MgScAg2 [P4/mmm]; revTPSS (remark: doubtful: it includes the strain energy of another functional's geometry); ΔE_mix vs. Pm-3m ScAg and Pm-3m MgAg: 49.62 meV per atom